DFT results

r2SCAN predicts that zinc-blende CdTe has a theoretical band gap of 1.2 eV. In experiments on it, the band gap is 1.44 eV (cubic, direct). r2SCAN predicts that ordered Si₀.₅Ge₀.₅ in P-3m1 has a lattice constant a of 3.908 Å and a lattice constant c of 12.92 Å. PBEsol predicts that I6 Rb2 Sn1 in Fm-3m has a formation energy of -1.1 eV per atom. PBE+D3(BJ) gives an atomically thin sheet of Se4 Sn1 Ti1 in P2/m (layer number N = 1) a formation energy of -0.6 eV per atom. SCAN gives Al5 Co1 Ni3 Ru1 in Amm2 (remark: doubtful: it includes the strain energy of another functional's geometry) a formation energy of -0.8 eV per atom. PBEsol gives the (11-20) facet of C2 Ti1 W1 in R-3m (6.1 Å thin film) a surface energy of 3.4 J/m². r2SCAN predicts that neutral V_Si in Ge2 N4 Si1 in I-42d (28-atom supercell) (remark: doubtful) has a largest spin moment on one atom of 0.562 μB. PBEsol gives Ti2VPt in Fm-3m a lattice constant a of 6.164 Å. PBEsol gives the (11-20) facet of Cd1 Mg1 S5 Zn3 in R3m (3.9 Å thin film) a theoretical smallest direct gap of 2.736 eV. PBE predicts that Lu1 Na1 O2 in I4₁/amd has a lattice constant a of 4.514 Å, a lattice constant c of 9.979 Å, a density of 7.511 g/cm³, a mean distance to the nearest neighbour of 2.224 Å and a shortest distance between two atoms of 2.207 Å. r2SCAN predicts that the (11-20) surface of Zr2CSn MAX phase in P63/mmc (8.4 Å film) has a density of states within about 0.2 eV of the Fermi level of 0.468 states/eV per atom. HSE06 gives the (001) facet of Hf1 Nb2 O6 in P4₂/mnm (4.5 Å thin film) a theoretical smallest direct gap of 3.123 eV. MACE-MPA-0 (machine-learned potential) gives Co substituting for Pt in PtPd2 in P-3m1 (1 in 9) a substitution energy of 0.0 eV. LDA gives As1 Bi1 Br1 Na1 in R3m an electron effective mass of 0.33 electron masses. r2SCAN+rVV10 predicts that Cd_Ga in Al2 Ga3 In1 Sb6 in P31m (site fraction 1/9) has a theoretical widest gap near the Fermi level of 0.296 eV and a theoretical gap between filled and empty levels of 0.000 eV. rev-vdW-DF2 gives Cr2 Se2 Te1 in R3m a lattice constant a of 3.680 Å, a lattice constant c of 27.22 Å, a density of 6.078 g/cm³, a mean distance to the nearest neighbour of 2.585 Å and a mean spacing of the layers of 9.073 Å.